DFT results

RbTl$_2$PuF$_6$ [P2$_1$/c] by r2SCAN+U -> convex hull distance ΔE$_{hull}$ 67 meV/atom, density 6.53 g/cc
Ca$_3$AlN$_3$ [P2$_1$/c] by DFT (r2SCAN) -> effective mass of holes at 41° to the bc-plane normal 3.9 m_e, m$_h$ at 41° to [001] 5.1 m_e, m$_h$* along b 7.4 m_e
V$_{12}$PtGa$_3$ [Pmmm] by DFT (r2SCAN) -> shortest V–V bond length 2.31 Å, shortest V–Pt bond length 2.65 Å, shortest V–Ga bond length 2.66 Å
Hf$_3$Pd$_2$Pt [P2$_1$/m] by DFT (r2SCAN) -> average Bader charge of Hf 1.72 e, average Bader charge of Pd -1.55 e, average Bader charge of Pt -2.08 e
Sn$_4$SeS$_3$ [Pm] by r2SCAN+rVV10 -> elastic stiffness constant C$_{11}$ 36.3 GPa, elastic stiffness constant C$_{12}$ 33.5 GPa, elastic stiffness constant C$_{13}$ 18.6 GPa, elastic stiffness constant C$_{22}$ 82.4 GPa, elastic stiffness constant C$_{23}$ 15.5 GPa, elastic stiffness constant C$_{33}$ 53.7 GPa
AlGeTe$_3$ [P$\bar{3}$1m] by r2SCAN+rVV10 -> band-gap shift per unit pressure -137 meV/GPa, calculated volumetric deformation potential of the energy gap 3.17 eV, incompressibility K 23.1 GPa
C4H6O3S2 [P21/c] by hybrid DFT (HSE06) -> calculated minimum direct band gap 4.18 eV, calculated E$_g$^SOC 4.18 eV
BaCu$_2$GeS$_4$ [I222] by DFT (r2SCAN) -> band-gap shift per unit pressure -95.3 meV/GPa, calculated volumetric deformation potential of the energy gap 3.13 eV, calculated logarithmic volume derivative of the minimum direct bandgap 3.13 eV, incompressibility K 32.9 GPa
La6SbP2S3 [C2/m] by r2SCAN+rVV10 -> elastic shear modulus 43.7 GPa, E-modulus 110 GPa, Poisson ratio 0.26, density 5.58 g/cc, incompressibility K 76.5 GPa, universal anisotropy index A^U 1.3
V$_2$Pd$_8$Ge [Immm] by DFT (r2SCAN) -> average Bader charge of V 1.27 e, average Bader charge of Pd -0.39 e, average Bader charge of Ge 0.57 e
NiPt$_2$ [Immm] by DFT (r2SCAN) -> bulk resistivity times mean free path along the axis where the product is largest 7.67 ×10⁻¹⁶ Ω m², spin polarization of the current 17 %
Cs$_3$Cr$_2$I$_9$ [R$\bar{3}$c] by r2SCAN+U+rVV10 -> magnetization M 0.00 μB per atom